Simulation summary

PBEsol run on TaNb5As3P3 [Imm2] finished: average DOS within approximately ±0.4 eV of the Fermi level = 0.264 states/eV per atom
PBEsol run on AlC2Ge13 [P1, triclinic], distant pair finished: average DOS within approximately ±0.4 eV of the Fermi level = 0.167 states/eV per atom, defect pairing energy (negative when pairing is favourable) = -0.004 eV
r2SCAN+SOC run on MoNb2Si2 [P4/mbm, tetragonal] finished: average DOS within approximately ±0.4 eV of the Fermi level = 0.582 states/eV per atom
vdW-DF-cx run on TaSn2PtSe8 [P3m1], P substituting for Se (site 5 of 8), 1 in 32 finished: average DOS within approximately ±0.4 eV of the Fermi level = 0.280 states/eV per atom